Computed values

With r2SCAN+U, we obtain for CoMg2O8Ta2 (C2/c, monoclinic) a net magnetization of 0.2 μ_B/atom.
Calculations on AsCaMg2N (P4/mmm, tetragonal) with r2SCAN meta-GGA yield a V/N of 17 Å³/atom.
With r2SCAN meta-GGA, we obtain for InRh6U (P4/mmm, tetragonal) a V/N of 15 Å³/atom.
Calculations on Al2CLaMn2 (P4/mmm, tetragonal) with r2SCAN meta-GGA yield a first-neighbor distance r(Mn–C) of 2.06 Å, a first-neighbor distance r(Mn–Al) of 2.59 Å and a first-neighbor distance r(La–C) of 2.91 Å.
With r2SCAN meta-GGA, we obtain for Ga6PdRh5 (Immm, orthorhombic) a mean net atomic charge of Rh from Bader analysis of -0.67 e, a mean net atomic charge of Pd from Bader analysis of -0.54 e and a mean net atomic charge of Ga from Bader analysis of 0.64 e.
Calculations on C26H22Cu3N8O10 (P-1) with r2SCAN+rVV10 yield a mean Bader basin volume V_Bader of Cu of 12.4 Å3, a mean Bader basin volume V_Bader of C of 8.9 Å3, a mean Bader basin volume V_Bader of O of 17.3 Å3, a mean Bader basin volume V_Bader of N of 12.9 Å3 and a mean Bader basin volume V_Bader of H of 5.1 Å3.
Calculations on FeIr6Rh5 (Immm, orthorhombic) with r2SCAN meta-GGA yield a mean net atomic charge of Fe from Bader analysis of 0.85 e, a mean net atomic charge of Rh from Bader analysis of 0.08 e and a mean net atomic charge of Ir from Bader analysis of -0.21 e.
Calculations on D022 VNi3 (I4/mmm) with r2SCAN meta-GGA (remark: metallic, and in good metals electrons carry most of the heat) yield a κe (Wiedemann–Franz, 300 K) of 54 W m-1 K-1, a ratio of bulk modulus to shear modulus of 2.18, a longitudinal sound velocity of 6.69 km s⁻¹, a shear sound velocity of 3.57 km s⁻¹, a Debye velocity of 3.98 km s⁻¹, a Debye temperature of 536 K and a κ_min of 1.6 W m-1 K-1.
With r2SCAN meta-GGA, we obtain for CaIrZn3 (Cmcm, orthorhombic) a width of the energy range where the principal components of Re ε differ in sign of 0.00 eV and an average imaginary part of the interband relative permittivity (800–2500 nm) of 42.
Calculations on BaGa6Pt4 (P-6m2, hexagonal) with r2SCAN meta-GGA yield a perceptual lightness L* of 84, a CIELAB a* of -1, a CIELAB b* (+ yellow, − blue) of 11 and a CIELAB chroma C* of 11.
Calculations on C11H8N3NiS4 (P-1, triclinic) with r2SCAN+rVV10 yield a VBM offset between the two spin channels of 0.73 eV and a width of the fully spin-polarized energy window above the CBM of 0.95 eV.
Calculations on KNdO12P4 (C2/c, monoclinic) with r2SCAN meta-GGA yield an electron density-of-states effective mass of 0.53 mₑ, a Nc at 300 K of 9.6e+18 cm⁻³, an E_CB2 − E_CB1 of 0.27 eV, an effective mass (holes) of 6.7 mₑ, a density-of-states mass md* for holes of 8.5 mₑ and an effective DOS Nv (T = 300 K) of 6.2e+20 cm⁻³.
Calculations on BaIn9Rh2 (P6/mmm, hexagonal) with r2SCAN meta-GGA yield a mean net atomic charge of Ba from Bader analysis of 1.29 e, a mean net atomic charge of Rh from Bader analysis of -1.01 e and a mean net atomic charge of In from Bader analysis of 0.08 e.
Calculations on MnO24P6Sb3 (P1, triclinic) with r2SCAN+U yield an energy above hull (E_hull) of 0.0 meV/atom, a density of 3.71 g/cm3 and a DFT+SOC formation energy of -2.167 eV/atom.
With r2SCAN meta-GGA, we obtain for Ag4PdPt (Pmmm, orthorhombic) a perceptual lightness L* of 82, a CIELAB a* of -1, a CIELAB b* (+ yellow, − blue) of 8 and a CIELAB chroma C* of 8.
Calculations on In3IrZr12 (P4/mmm, tetragonal) with r2SCAN meta-GGA yield a Zr-4d N(EF) per eV per Zr atom of 1.03, an Ir-5d N(EF) per eV per Ir atom of 0.42, an In-5s N(EF) per eV per In atom of 0.021 and an In-5p N(EF) per eV per In atom of 0.25.
With r2SCAN+rVV10, we obtain for BaSe3Ta (P6_3/mmc, hexagonal) a resistivity × MFP, worst axis of 73.9 ×10⁻¹⁶ Ω m².
Calculations on CuNaSbTe3 (P2_1/m, monoclinic) with r2SCAN+rVV10 yield a mean net atomic charge of Na from Bader analysis of 0.85 e, a mean net atomic charge of Cu from Bader analysis of 0.18 e, a mean net atomic charge of Sb from Bader analysis of 0.69 e and a mean net atomic charge of Te from Bader analysis of -0.57 e.
Calculations on AsCrSe (Pca2_1, orthorhombic) with r2SCAN meta-GGA yield a first-neighbor distance r(As–Se) of 2.43 Å and a first-neighbor distance r(Cr–As) of 2.54 Å.
Calculations on PdPt3Y4 (Pmm2, orthorhombic) with r2SCAN meta-GGA yield a density of states at the Fermi level of 0.67 per eV per atom.
With r2SCAN+U, we obtain for BaFeNa2O8V2 (C2/m, monoclinic) an average spin moment per Fe atom including induced moments of 4 μ_B.
With r2SCAN meta-GGA, we obtain for AgLaMg (P-6m2, hexagonal) an intraband plasma frequency of 3.31 eV, a vF,rms of 4.35 ×10⁵ m/s, a product of resistivity and mean free path of 20.8 ×10⁻¹⁶ Ω m², a ħω_p,min of 3.25 eV, a maximum plasma frequency of 3.34 eV and a best-axis ρλ of 20.1 ×10⁻¹⁶ Ω m².
Calculations on Ga4Ir3RhSr2 (P-4m2, tetragonal) with r2SCAN meta-GGA yield a formation energy of -0.7 eV/atom.
With r2SCAN meta-GGA, we obtain for Ag2CaPuS4 (I-4m2, tetragonal) a DOS-weighted average of E − EF over occupied S 3p states of -2.98 eV.